First-principles data

According to r²SCAN+SOC, Fe3Al (Fm-3m) (-1% biaxial strain in the (001) plane) has a magnetic moment per atom of 1.88 μB/atom. When unstrained Fe3Al (Fm-3m) is measured, the saturation moment per atom is 1.3 μB. According to rev-vdW-DF2, YMnPb (P63/mmc) (on the lattice of ScMnPb) has a magnetic moment per atom of 0.93 μB/atom. According to BEEF-vdW, NiAgC4N4 (Cmcm) (remark: doubtful: it relaxed to a cell whose proportions differ from the given one's by over 8%) has a magnetic moment per atom of 0.10 μB/atom. According to r²SCAN+rVV10, Co6In2CN (Fm-3m) has a magnetic moment per atom of 0.69 μB/atom.